{"compound": "Ta2CuCo3Ni2", "space_group": "#65", "method": "MACE-MPA-0 (machine-learned potential)", "ΔH_f [eV/atom]": -0.22}
{"compound": "CaTiN2", "space_group": "#141", "method": "r2SCAN+SOC", "remark": "doubtful: it includes the strain energy of another functional's geometry", "ΔH_f [eV/atom]": -1.43}
{"compound": "WZrSTe3", "space_group": "#156", "method": "rev-vdW-DF2", "ΔH_f [eV/atom]": -0.54}
{"compound": "Pb7Bi3O2", "space_group": "#139", "method": "DFT-HSE06", "ΔH_f [eV/atom]": -0.21}
{"compound": "NbCu3", "space_group": "#225", "method": "RPA@r2SCAN", "ΔH_f [eV/atom]": 0.09}
{"compound": "MnVCo3Ni3", "space_group": "#38", "method": "PET-OMat-S (machine-learned potential)", "ΔH_f [eV/atom]": -0.11}
{"compound": "MgHgTe2", "space_group": "Pmn21", "method": "PET-OMAD-S (machine-learned potential)", "ΔH_f [eV/atom]": -0.47}
{"compound": "hexagonal WN", "space_group": "#187", "method": "DFT (LDA)", "remark": "doubtful: it includes the strain energy of another functional's geometry", "ΔH_f [eV/atom]": -0.53, "measured": "formation enthalpy = -24.5 kJ/mol (δ, WC-type, 298 K)"}
{"compound": "Cs2AgRhF6", "space_group": "#225", "method": "PET-MAD-S 1.6 (machine-learned potential)", "ΔH_f [eV/atom]": -2.29}
{"compound": "Ruddlesden-Popper Ba4Pb3O10", "method": "SOGGA11", "remark": "doubtful: it includes the strain energy of another functional's geometry", "ΔH_f [eV/atom]": -1.45}
{"compound": "Pd5Cu3", "space_group": "P63/mcm", "method": "rev-vdW-DF2", "remark": "doubtful: it includes the strain energy of another functional's geometry", "ΔH_f [eV/atom]": 0.06}
{"compound": "KNbSe2", "space_group": "#194", "method": "DFT-r2SCAN", "ΔH_f [eV/atom]": -1.18}
{"compound": "infinite-layer SrCuO2", "space_group": "P4/mmm", "method": "DFT-r2SCAN", "ΔH_f [eV/atom]": -1.96}
{"compound": "HfPdFeGa", "space_group": "I-4m2", "method": "DFT-r2SCAN", "ΔH_f [eV/atom]": -0.46}
{"compound": "Cr3RuAl4", "space_group": "P4/mmm", "method": "DFT-r2SCAN", "ΔH_f [eV/atom]": -0.31}
{"compound": "Pd2AgSb", "space_group": "#123", "method": "MS0", "ΔH_f [eV/atom]": -0.29}